Q: What does PBEsol give for BGaTa4(110) [P4/mcc] (t_film = 8.5 Å)?
A: The work function is 4.13 eV.

Task: estimate the HSE12 result for a neutral strontium-on-lead antisite defect (SrPb) in O5PbSr4 [I4] (40-atom host supercell).
Answer: computed widest gap in the density of states around E_F 4.037 eV and computed ε(lowest unoccupied) − ε(highest occupied) 4.037 eV

Task: estimate the SevenNet-l3i5+D3(BJ) (machine-learned potential) result for N2OZr2 [I4/mmm] (remark: without LO-TO splitting).
Answer: highest phonon wavenumber at q = 0 (without LO–TO splitting) 744 cm-1

Task: estimate the r2SCAN+SOC result for B2IrLa2N2Rh [P-4m2] (remark: doubtful: it includes the strain energy of another functional's geometry).
Answer: E_f -1.24 eV atom⁻¹